Simulation summary

LDA predicts that In<sub>2</sub>Al<sub>3</sub>As<sub>4</sub>Sb (R3m, rhombohedral) (remark: doubtful: it includes the strain energy of another functional's geometry) has a formation energy of -0.31 eV/atom.
PW91 gives YAlIn<sub>2</sub>N<sub>4</sub> (R-3m, rhombohedral) a volume of 12.5 Å³/atom.
BLYP gives the (010) surface plane of hafnium silicate (Cmmm, orthorhombic) (9.7 Å thick film) an ionization potential of 6.51 eV.
r2SCAN gives α-tin monosulfide (remark: doubtful: it includes the strain energy of another functional's geometry) a formation energy of -0.48 eV/atom. In experiments on SnS (Pnma), the formation enthalpy is -100 kJ/mol (298 K).
PBE+D3(BJ) predicts that In<sub>2</sub>SeS (C2/m, monoclinic) has a hole mass (harmonic mean over directions) of 0.276 m_e.
PBEsol predicts that a substitutional Ga impurity at the Si site (Ga<sub>Si</sub>) in zinc blende SiGe (12.5% Ga substitution) has a calculated widest gap near the Fermi level of 0.271 eV and a calculated gap between filled and empty levels of 0.000 eV. Measurements on Si0.5Ge0.5 (alloy, amorphous) find an optical gap of 1.43 eV (film, hydrogenated a-Si,Ge:H, about 50 at.% Ge, magnetron sputtered, Tauc plot).
LDA gives TiVO<sub>4</sub> (Cmmm, orthorhombic) a largest spin moment on one atom of 0.878 μB.
PBEsol gives Cu substituting for Pd (14-fold site) in TiWPd2Si4 (P4/mmm) (1 in 8) a density of states within about 0.4 eV of the Fermi level of 0.462 states/eV per atom.
PBEsol predicts that a neutral vacant Sb site (Va<sub>Sb</sub>) (next to 5 Co, 4 Fe and 2 W) in WFeCo<sub>2</sub>Sb<sub>2</sub> (Pmma, orthorhombic) (cell size N<sub>atoms</sub> = 24) has a density of states within about 0.4 eV of the Fermi level of 0.989 states/eV per atom, a spin polarisation near the Fermi level of -32.07 %, a net spin moment of the cell of 16.99 μB and a largest spin moment on one atom of 2.432 μB.
LDA predicts that the (11-20) surface plane of In<sub>5</sub>P<sub>2</sub>As<sub>3</sub> (R3m, rhombohedral) (4.2 Å thick film) has an electron affinity of 3.72 eV.
revTPSS predicts that a substitutional As impurity at the C site (As<sub>C</sub>) (next to 1 Si and 3 Ti) in TiSiC<sub>2</sub> (P3m1, trigonal) (1 in every 16, with -1.5% equibiaxial strain parallel to (0001) in the ordered crystal's frame) (remark: doubtful: the moment doesn't fit the electron count, so bands are partly filled on this k-mesh) has a net spin moment of the cell of 0.757 μB and a largest spin moment on one atom of 0.094 μB.
PBEsol predicts that the (010) surface plane of YSc<sub>2</sub>N<sub>3</sub> (Immm, orthorhombic) (6.9 Å thick film) has an electron affinity of 3.28 eV.
r²SCAN+D3(BJ) predicts that a two-dimensional (2D) nanosheet of InGaSeTe (R3m, rhombohedral) (2-layer-thick film) has a calculated band gap of 0.60 eV.
revTPSS gives Si<sub>3</sub>Ge<sub>5</sub> (P-43m, cubic) an energy of mixing from Ge and Si in the Fd-3m structure of 26.89 meV/atom.
HSE06 predicts that InAlO<sub>3</sub> (C2/m, monoclinic) has a calculated band gap of 4.06 eV.
PBEsol predicts that the (010) surface plane of magnesium silicon phosphide (Pna2<sub>1</sub>, orthorhombic) (12.1 Å thick film) has a surface energy of 0.75 J/m2.